Calculated properties

With r2SCAN meta-GGA, we obtain for PuNi4Au [F-43m] a number of 5d electrons per gold atom in filled states of 9.5 and a centroid of the occupied Au 5d PDOS (EF = 0) of -4.85 eV.
Calculations on Cr1 Fe3 O16 V4 [C2] with r2SCAN+U yield a me*[010] of 6.7 m0 and an electron effective mass me* at 14° to [10−1] of 6.7 m0.
With r2SCAN meta-GGA, we obtain for Pt1 Rh2 Y4 [R-3m] a density of states at the Fermi level with spin-orbit coupling of 0.48 per eV per atom and a spin-orbit-corrected cohesive energy E_coh of 5.45 eV/atom.
With r2SCAN+rVV10, we obtain for CsK2PdO2 [Pnnm] a net spin moment of 0.00 Bohr magnetons per atom.
With r2SCAN meta-GGA, we obtain for Al2 Au2 Cu3 [C2/m] an average volume of copper atoms by Bader partitioning of 12.5 Å³, an average volume of gold atoms by Bader partitioning of 23.4 Å³ and an average volume of aluminum atoms by Bader partitioning of 7.2 Å³.
Calculations on (NH4)2CO3·H2O [Pnma] with r2SCAN+rVV10 shifted to the HSE06 gap yield a refractive index for 589 nm light polarised parallel to the a-axis of 1.51, a refractive index along the b axis at 589 nm of 1.42 and a c-axis refractive index at 589 nm of 1.51.
With r2SCAN meta-GGA, we obtain for Cu5 Pt6 Sn1 [Cmmm] an imaginary part of the interband dielectric function at 0.5 eV of 45, an imaginary part of the interband dielectric function at 0.75 eV of 34, an imaginary part of the interband dielectric function at 1 eV of 26, an imaginary part of the interband dielectric function at 1.25 eV of 21, an imaginary part of the interband dielectric function at 1.5 eV of 19 and an imaginary part of the interband dielectric function at 2 eV of 18.
With r2SCAN+rVV10, we obtain for Cd(H2PO4)2·2H2O [P21/c] a Vzz at the Cd nucleus of 2.29 ×10²¹ V/m², a cadmium electric field gradient (EFG) asymmetry parameter of 0.45, a Vzz at the P nucleus of 3.39 ×10²¹ V/m² and a phosphorus electric field gradient (EFG) asymmetry parameter of 0.79.
Calculations on Ba2 Ga2 Mg3 [C2/m] with r2SCAN meta-GGA yield a stiffness coefficient c11 of 52.5 GPa, a stiffness coefficient c12 of 23.0 GPa, a stiffness coefficient c13 of 13.1 GPa, a stiffness coefficient c22 of 59.0 GPa, a stiffness coefficient c23 of 16.5 GPa and a stiffness coefficient c33 of 51.9 GPa.
Calculations on K4Np3TiS8 [R-3m] with r2SCAN+rVV10 yield a theoretical bandgap energy of 0.00 eV.
With r2SCAN meta-GGA, we obtain for Sc1 Sn4 V6 [R-3m] a maximum sphere-projected spin moment of 1.24 μ_B, a splitting between spin-up and spin-down bands averaged over the top 1 eV of filled states of 0.150 eV, a mean spin splitting ⟨ΔEs⟩ of the empty bands (lowest 1 eV) of 0.13 eV, a maximum current spin polarization of 44 % and an energy difference E_non-AM − EAM between the most stable non-altermagnetic and altermagnetic orders of 0.0 meV per magnetic atom.
Calculations on Cu3 Sc1 Te4 [P-43m] with r2SCAN+rVV10 yield a plasma energy of 3.59 eV, an RMS Fermi velocity of 3.77 ×10⁵ m/s and a ρ·λ of 15.6 ×10⁻¹⁶ Ω m².